amorphous Al2O3 on β-Ga2O3(-201), O atom (bonded to 4 Ga at 1.90 to 2.19 Å; 4.8 Å from the defect's centre; 3.5 Å into the β-Ga2O3 from the interface) at an O vacancy (charge +2; 3.1 Å into the β-Ga2O3 from the interface) in a stack
functional: r²SCAN ΔSCF on HSE06 geometries
remark: atoms' shifts narrowly missed their lab check; one small model of the interface; the glass has partly ordered
O 1s BE shift vs. the same atom without the defect: 0.58 eV